With HSE06+D3, we obtain for Hg2GaB3C16N16 (P3m1) a calculated energy gap of 6.18 eV.

Calculations on Y2Ge2O7 (P43212) with HSE06 hybrid DFT yield a calculated E_g^dir of 5.83 eV.

Calculations on a (111)-oriented surface of Au16CrY15 (Fm-3m) with r2SCAN meta-GGA yield a surface energy per unit area of 1.10 J/m2.

With r2SCANh, we obtain for SnSr6O8 (Fm-3m) a mean atomic volume of 17.2 Å3/atom.